[r²SCAN+rVV10] Co_5 on clean Ti-terminated TiN(111), minimum-energy configuration found, non-reacted with the surface (remark: this method missed its lab check; the slab's magnetism may be an artefact; the reference is hcp Co, though this method puts fcc lower): formation energy per atom with respect to bulk metal = 0.35 eV
[rev-vdW-DF2] Pt_6 on fully CH3-terminated Si(111) (one CH3 on each top Si atom), minimum-energy configuration found, non-reacted with the surface (remark: the same calculation in r2SCAN+rVV10 missed its lab check; a larger cell may hold a lower, longer shape; rests on an intact structure that is metastable against reacting with the surface): formation energy per atom with respect to bulk metal = 2.38 eV, dissociation energy into adsorbed 4-atom and 2-atom clusters = 3.63 eV, dissociation energy into adsorbed 3-atom and 3-atom clusters = 1.65 eV